Calculated properties

Compound, System, Functional, Remark, ¹¹⁵In isotropic hyperfine constant [MHz], "Axial component of the ¹¹⁵In hyperfine tensor, (A∥ − a_iso)/2 [MHz]"
bixbyite In₂O₃, "Zn-on-In substitution next to a Sn-on-In substitution, charge +1, spin 1/2, on the In site with 6 O at a mean 2.19 Å and the In site with 6 O at a mean 2.19 Å, about C1 symmetry, nucleus: In with 6 O at 2.12 to 2.26 Å, 2.26 Å from the atom with the most spin", r2SCAN on HSE06 geometries, "a lower, rearranged state exists; the isotropic part lacks core polarization", -58.6, -2.31